Computed values

Within DD-PBE0, an O vacancy occupied by a single H atom in amorphous In-Ga-Mg-O (In:Ga:Mg = 1:1:1) (averaged across sites) (remark: a learned potential made the glass; not checked against measurements) is found to have a reaction energy of H2 gas with the vacancy to fill it, per H atom, charge 0 empty and +1 filled, Fermi level at the conduction band edge (CBM), negative if favorable of 0.62 eV and a reaction energy of H2 gas with the vacancy to fill it, per H atom, charge +2 empty and +1 filled, Fermi level at the conduction band edge (CBM), negative if favorable of -1.48 eV.
Within HSE06 (relaxed in HSE06), an O vacancy with one H inside, in amorphous InSnO (cation ratio In:Sn = 5:1) (averaged across sites) (remark: a learned potential made the glass; not checked against measurements) is found to have a reaction energy of H2 gas with the vacancy to fill it, per H atom, charge 0 empty and +1 filled, Fermi level at the conduction band edge (CBM), negative if favorable of -0.88 eV.
Within HSE06 (relaxed in HSE06), an O vacancy holding one H in amorphous In-W oxide (In:W = 5:1) (mean over sites) (remark: a learned potential made the glass; not checked against measurements) is found to have a reaction energy of H2 gas with the vacancy to fill it, per H atom, charge 0 empty and +1 filled, Fermi level at the conduction band edge (CBM), negative if favorable of -0.29 eV.